Calculations on Sr$_5$BaS$_6$ (C2/m, No. 12) with r²SCAN+rVV10 yield an n-type DOS effective mass of 1.0 m_0, an effective density of states in the conduction band at 300 K of 2.7e+19 cm⁻³, an energy separation to the next conduction band of 0.58 eV, an effective hole mass of 0.94 m_0, a hole density-of-states effective mass of 2.1 m_0 and a valence band effective density of states N$_v$ at 300 K of 7.6e+19 cm⁻³.
Calculations on BaHo2CoO5 (Pnma) with HSE06 (remark: 4f levels left out) yield a calculated VBM–CBM gap of 3.87 eV.
Calculations on La6Ag5Sb (Immm) with r2SCAN yield a heat of formation of -0.42 eV/atom.
Calculations on Au$_{12}$La$_2$Si$_7$ (P$\bar{3}$, No. 147) with r2SCAN yield a V/N of 18.5 A^3/atom.
With r²SCAN+rVV10, we obtain for WNb$_2$Se$_2$S$_4$ (Cm, No. 8) a DOS(E$_F$) of 0.25 per eV per atom.
With r2SCAN, we obtain for FeCrP$_2$ (Pmc2$_1$, No. 26) (remark: metallic, and in good metals electrons carry most of the heat) a bulk-to-shear modulus ratio of 1.14, a longitudinal sound velocity of 7.40 km s⁻¹, a S-wave velocity V$_S$ of 4.71 km s⁻¹, an average acoustic velocity of 5.18 km s⁻¹, a Debye temperature T$_D$ of 673 K and a κ$_L$,min of 1.8 W/mK.
Calculations on Ag$_2$Te$_2$S$_5$ (Ima2, No. 46) with HSE06 yield a calculated VBM–CBM gap of 1.04 eV.
With r2SCAN, we obtain for Cs2B4O5(OH)4·H2O (P-1) an electron effective mass of 0.57 m_0.